Calculated properties

PBE0-D3(BJ) gives the gas-phase reaction BiMe2F → BiMe2 + F a d(Bi-F) to the leaving ligand in the reactant of 2.032 angstrom, a total bond order to the leaving ligand (Wiberg-Mayer analysis) of 0.59, a relaxed stretching force constant of the bond being broken of 296 N/m, a sum of Bader atomic charges over the leaving ligand in the reactant of -0.72 e and a De to unrelaxed fragments of 425 kJ mol⁻¹. PBE0-D3(BJ) predicts that the gas-phase reaction BiF2 → BiF + F has a d(Bi-F) to the leaving ligand in the reactant of 2.004 angstrom, a total bond order to the leaving ligand (Wiberg-Mayer analysis) of 0.67, a relaxed stretching force constant of the bond being broken of 333 N/m, a sum of Bader atomic charges over the leaving ligand in the reactant of -0.69 e and a De to unrelaxed fragments of 410 kJ mol⁻¹. PBE0-D3(BJ) predicts that the gas-phase reaction BiF → Bi + F (remark: spin-orbit coupling is treated only roughly) has a d(Bi-F) to the leaving ligand in the reactant of 2.021 angstrom, a total bond order to the leaving ligand (Wiberg-Mayer analysis) of 0.70, a relaxed stretching force constant of the bond being broken of 317 N/m, a sum of Bader atomic charges over the leaving ligand in the reactant of -0.69 e and a De to unrelaxed fragments of 376 kJ mol⁻¹.